isolated neutral Li–Nb diatomic system, lowest-energy state found, zero impact parameter, as a function of c.m. collision energy by scalar-relativistic ωB97M-V (remark: not checked against measurements) → distance of closest approach (at 1000 eV) 0.3138 Å, distance of closest approach (at 3000 eV) 0.1803 Å
amorphous HfSiO₄ with one added Mo atom, q = 0, ensemble mean over amorphous models, lowest-energy site in each by PBEsol on r²SCAN geometries (remark: not checked against measurements; a learned potential made the glass; charge or spin leaves the guest in some cells) → solution energy (against bulk Mo) 4.48 eV, solution energy (against a free Mo atom) -2.64 eV
the reaction MoOI2* → MoOI* + I* on Si-terminated hexagonal MoSi2(10-11) by harmonic transition-state theory on rev-vdW-DF2 (remark: this method missed its lab check on barriers; the surface itself rearranges; the barrier may be too low, as DFT didn't follow the whole path) → log10 of the backward rate constant in s⁻¹ (300 °C, per site at unit coverages) 5.5
hexagonal GaN (P63mc) in which O substitutes for 2.08% of the N (dopant concentration 9.2×10²⁰ cm⁻³), periodic dopants in charge state q = 0, undoped lattice parameters from r2SCAN, w/o SOC by LAK on r²SCAN geometries (remark: not checked against measurements) → number of free electrons per dopant 1
polar orthorhombic (Pca21) HfO₂ with Ti on 12.5% of the cation sites, fully relaxed, single Hf₂₈Ti₄O₆₄ SQS by r²SCAN+rVV10 → mean static permittivity (at fixed strain) 25.2, static permittivity along the long axis a (at fixed strain) 21.9, static permittivity along b (at fixed strain) 27.5, static permittivity along the polar axis c (at fixed strain) 26.3
Σ53 (950)[001] symmetric tilt grain boundary in fcc Al by r²SCAN + Landauer transport (remark: this method missed its lab check) → specific resistance 0.408 fΩ m², mean electron reflection probability 36.4 %, Landauer conductance per area 0.8925 ×10¹⁵ S/m²
gaseous bis(1-dimethylamino-2-methyl-2-propoxo)tin (Sn(dmamp)2), Sn atom (bonded to 2 O and 2 N), isolated-molecule calculation by PBEsol ΔSCF on r²SCAN+rVV10 geometries → core-level Sn 3d5/2 binding-energy shift (relative to Sn bonded to 4 C in gaseous SnMe4) -0.63 eV
amorphous Si₃N₄ with surface densities of 4.3 NH₂ and 4.3 NH per nm², reaction RuO4 → RuO4* (in which the surface's Si-N bond parts) at a full inhibitor layer of acetic acid (bound by AcOH + NH2* → C2H3O2* + NH3; 4.3 per nm²), less one molecule per cell,, in-plane cell area 1.16 nm², pressure of the gas 10 Pa by transition-state theory on rev-vdW-DF2//r²SCAN+rVV10 (remark: not checked against measurements; an upper limit; from a constrained structure, not a true saddle; its edge-sharing tetrahedra may be unusually reactive; one patch of a glass that a learned potential made; other bonds change too; the final products' energy is unknown; the slab has a lower form; the true top may be higher; with estimated vibrations) → log10 of the net rate per site in s⁻¹, ignoring competing reactions (150 °C) -16.0, log10 of the net rate per site in s⁻¹, ignoring competing reactions (250 °C) -12.8, log10 of the net rate per site in s⁻¹, ignoring competing reactions (350 °C) -10.5
bond scission in CHNH* yielding CNH* + H* on Si-terminated HfSi(210) (axes chosen so that b < c < a) by RPBE//rev-vdW-DF2 → activation barrier from the adsorbed reactant 0.85 eV
Co(0001) (clean surface), reaction Hf(NMe2)4 → Hf(NMe2)3* + NMe2* (Hf(NMe2)4 = tetrakis(dimethylamido)hafnium) at a full inhibitor layer of bis(dimethylamino)dimethylsilane (bound by SiMe2(NMe2)2 → SiC6H17N2* + ½ H2; 0.7 per nm²), in-plane cell area 1.47 nm², pressure of the gas 10 Pa by transition-state theory on optB88-vdW//r²SCAN+rVV10 (remark: not checked against measurements; an unconfirmed saddle; the inhibitors move aside, over an unknown barrier; with estimated vibrations) → Arrhenius activation energy of the reaction from the adsorbed state (250 °C) 0.52 eV, log10 of the rate constant of the reaction from the adsorbed state in s⁻¹ (250 °C) 8.1, log10 of the reverse rate constant in s⁻¹ (250 °C) 5.4, log10 of the forward rate per site in s⁻¹, ignoring the reverse reaction (250 °C) 4.1
gas-phase dissociation HfMeCl2⁺ → HfMeCl + Cl⁺ by ωB97M-V//ωB97X-D3(BJ) (remark: not checked against measurements) → dissociation energy at 0 K 10.95 eV
a-SiO₂ with a surface OH coverage of 4.1 per nm², bis(2,4-dimethylpentadienyl)ruthenium adsorbed on a full inhibitor layer of bis(dimethylamino)dimethylsilane (bound by SiMe2(NMe2)2 + H* → SiC4H12N* + C2H7N; 2.1 per nm²), supercell area of 1.45 nm² by ωB97M-V//r²SCAN+rVV10 (remark: not checked against measurements; one patch of a glass that a learned potential made; the slab has a lower form) → molecular adsorption energy (negative if bound) -0.99 eV
tungsten disilicide [I4/mmm], Si-on-W antisite defect by PBEsol + dilute-defect thermodynamics (remark: not checked against measurements) → effective formation energy at low temperature (stoichiometric crystal) 3.90 eV
bare Mo(110), reaction MoO2Cl2 → MoO2Cl* + Cl* at a full inhibitor layer of acetylacetone (enol) (bound by Hacac → C5H7O2* + ½ H2; 3.3 per nm²), less one molecule per cell,, 1.54 nm² cell, gas at 10 Pa by transition-state theory on rev-vdW-DF2//r²SCAN+rVV10 (remark: not checked against measurements; from a constrained structure, not a true saddle; its electronic state is in doubt; with estimated vibrations) → log10 of the rate constant of the reaction from the adsorbed state in s⁻¹ (400 °C) 8.2
amorphous mixed oxide of indium, gallium and zinc in the atomic proportions 3:2:1, O atom (bonded to 2 In and 2 Ga; 3.37 Å from the defect) at interstitial H (charge +1; as a hydroxyl; nearest metals Ga at 2.4 Å, In at 2.6 Å, In at 2.9 Å, In at 2.9 Å and In at 3.1 Å) by DFT-r2SCAN (remark: such values missed their lab check; a learned potential made the glass; includes a lasting rearrangement of the glass) → quadrupole coupling C_Q of ¹⁷O -2.78 MHz, field-gradient asymmetry η 0.50
a-Al₂O₃ with a surface OH coverage of 7.2 per nm², reaction [C4H10Si]H* + MoCl5 → [C4H10Si]MoCl4* + HCl at a full inhibitor layer of butylsilane (bound by SiH3(nBu) + H* → SiC4H11* + H2; 2.7 per nm²), less one molecule per cell,, in-plane cell area 1.11 nm², pressure of the gas 10 Pa by transition-state theory on r²SCAN+rVV10 (remark: not checked against measurements; one patch of a glass that a learned potential made; the slab has a lower form; with estimated vibrations) → log10 of the prefactor of the reaction from the adsorbed state in s⁻¹ (400 °C) 13.9, log10 of the rate constant of the reaction from the adsorbed state in s⁻¹ (400 °C) 5.5
amorphous oxide of In and Ga in the atomic ratio 3:1, In atom (bonded to 5 O at 2.05 to 2.19 Å), quenched structure 3, no defects by DFT-r2SCAN (remark: such values missed their lab check, which had only other elements; a learned potential made the glass) → quadrupole coupling C_Q of ¹¹⁵In 268 MHz, field-gradient asymmetry η 0.67
SiC [P63mc], stacking fault (5,2) on (0001), 4H polytype, Zhdanov numbers counted towards the Si face by PBEsol on r²SCAN geometries (remark: not checked against measurements) → fault energy 14.0 mJ/m²
Pt₂Al₃ [P-3m1], Pt vacancy by r²SCAN + dilute-defect thermodynamics with r²SCAN vibrations (remark: this method missed its lab check on diffusion in compounds) → log10 of the equilibrium concentration per lattice site at 400 °C (stoichiometric crystal) -11.9, log10 of the equilibrium concentration per lattice site at 400 °C (0.2 at.% excess Al) -5.5, log10 of the equilibrium concentration per lattice site at 400 °C (0.2 at.% excess Pt) -20.1
the fcc Ir(111) / 7 atomic planes of N-terminated rock-salt TaN(111) / fcc Ir(111) junction, listed from the bottom up, matched at 4:3:4 surface cells, strained by up to 0.7%, each crystal's close-packed rows turned from the last one's by 30° then 30°, the two leads twinned by LAK + Landauer transport (remark: the same calculation in r2SCAN missed its lab check on sharp joins of pure metals; an idealized interface; a lower structure may exist) → specific resistance 3.70 fΩ m², mean electron reflection probability 87.3 %, Landauer conductance per area 0.2360 ×10¹⁵ S/m²
Si₄O₅N₂ (amorphous), reaction Si-O + HF → Si-F + H-O of one molecule with one Si-O bond, single site chosen for a low-energy transition state: bond length 1.64 Å, Si under attack with 3 O and 1 N neighbors, departing O with 2 Si neighbors and a bond angle of 125° by PBE0-D3(BJ) on r²SCAN+rVV10 geometries (remark: not checked against measurements; a learned potential made the glass) → energy of the molecule beside the bond before it reacts (relative to the free gas and the empty glass) -0.18 eV
gas-phase silylation Cu(dmap)2 + SiH4 → Cu(SiH3)(dmap) + Hdmap, Hdmap: 1-dimethylamino-2-propanol, dmap: 1-dimethylamino-2-propoxide by PBE0-D3(BJ)//ωB97X-D3(BJ) (remark: not checked against measurements; the saddle lies below the separated products) → activation enthalpy at 298 K (from separated reactants, doublet path) 74.0 kJ/mol
amorphous mixed oxide of indium, gallium and zinc in the atomic proportions 10:1:1, O atom (bonded to 4 In; 2.69 Å from the defect) at an O vacancy holding one H (charge +1; as H on metal; the missing O was bonded to 4 In; nearest metals In at 2.1 Å, In at 2.2 Å, In at 2.3 Å, In at 2.6 Å and In at 3.5 Å) by HSE06 on r²SCAN geometries (remark: such values missed their lab check; a learned potential made the glass) → quadrupole coupling C_Q of ¹⁷O 2.31 MHz
the transition state of the gas-phase reaction CH3CH2OH + cyclo[CH2SiH2CH2SiH2] → CH3CH2OSiH2CH2SiH2CH3, singlet path; second reactant: a molecular model of a carbosilane ring of two Si; surface modeled: a low-k organosilicate by ωB97X-D3(BJ) → magnitude of the imaginary frequency 646 cm-1, total Hirshfeld charge on the first reactant's atoms 0.20 e
thermal ALD of RuAl on Al-terminated RuAl(100) from Ru(acac)3, then AlH3(N(CH3)3), doses: 10 Pa for 2 s then 100 Pa for 10 s, with 5 s purges, acac: acetylacetonate by a mean-field microkinetic model on r²SCAN+rVV10//rev-vdW-DF2 (worse than guessing on published processes) (remark: this model missed its lab check; the model has no sink for the precursor's carbon, so any that stays limits growth; some by-products' volatility is assumed; saturation is unsure, as dense layers rebuild the surface; growth, off the film's composition, with solid Al2O3 favoured; the amount may depend on the film's assumed reach; the co-reactant alone keeps depositing its own metal) → net Al growth per cycle (300 °C) 20 atoms/nm², net Ru growth per cycle (300 °C) 2.1 atoms/nm²
one Co atom on a free-standing trigonal-prismatic (1H) MoTe₂ monolayer missing one Te atom from its upper face by rev-vdW-DF2 on r²SCAN+rVV10 geometries (remark: not checked against measurements; assumes that the spin changes freely) → barrier to pass through the sheet from where it lands (from above) 2.88 eV
Hf₃Cu₄Ge₂ [P-62m], r²SCAN geometry by HSE06 + Boltzmann transport with a constant relaxation time (remark: the same calculation in r2SCAN missed its lab check on Hall coefficients for a constant mean free path) → ordinary weak-field Hall coefficient at 295 K (negative if electron-like) (field along a) -2.24 ×10⁻¹⁰ m³/C, ordinary weak-field Hall coefficient at 295 K (negative if electron-like) (field along c) 2.07 ×10⁻¹⁰ m³/C, ordinary weak-field Hall coefficient at 295 K (negative if electron-like) (averaged over directions) -0.806 ×10⁻¹⁰ m³/C
the gas-phase ion-pair formation e⁻ + ZnEt(OiPr) → Zn(OiPr)⁻ + C2H5⁺ + e⁻ by B2GP-PLYP-D3(BJ)//ωB97X-D3(BJ) (remark: not checked against measurements) → thermochemical threshold energy at 0 K 9.32 eV
m-hafnium oxide, substitutional Re on the Hf site, spin magnetic moments of 1 and 2 μB in charge states +2 and +1, respectively by DD-r²SCAN (remark: such values missed their lab check) → vertical emission energy if radiative (electron capture at charge +2) 3.43 eV, vertical photoionization energy (electron release from charge +1) 5.45 eV
TS3 (GeF₃-OGe(OH)₃ + HF, Ge–O cleavage path, GeO₂ cluster model, aq.), 3 further explicit waters, etchant at 1 mol/L, associative path; at this point: H transfer by B3LYP-D4/C-PCM → Ge-O distance (bond to the leaving group) 1.921 Å, magnitude of the imaginary frequency 438 cm-1
CNH₂ adsorbed on Si-terminated MnP-type RhSi(011) (axes b < a < c) by optB88-vdW//rev-vdW-DF2 (remark: the same calculation in rev-vdW-DF2 missed its lab check) → formation energy (against CH4(g), NH3(g) and H2(g)) 1.96 eV
copper [Fm-3m], decohesion at a (111) layer of silicon atoms substituting for copper, 4.52 Si atoms/nm² (1 per 4 primitive surface cells), charge-neutral supercell, cleaved between atomic layers 2.06 Å apart by DFT-r2SCAN → rigid separation energy (at a rigid opening of 0.25 Å) 0.281 J/m², rigid separation energy (at a rigid opening of 0.45 Å) 0.680 J/m², rigid separation energy (at a rigid opening of 0.65 Å) 1.087 J/m², rigid separation energy (at a rigid opening of 0.9 Å) 1.530 J/m², rigid separation energy (at a rigid opening of 1.4 Å) 2.146 J/m², rigid separation energy (at a rigid opening of 2.2 Å) 2.590 J/m²